Calculated properties

Formula & Symmetry & Theory & Remark & E_form [eV/atom] \\
\hline
Pb₄Ir₂Pt₂C₃N & Fmmm, orthorhombic & LAK & doubtful: it includes the strain energy of another functional's geometry & 0.57 \\
CsLi₂CeCl₆ & R3̄, rhombohedral & r2SCAN & - & -2.35 \\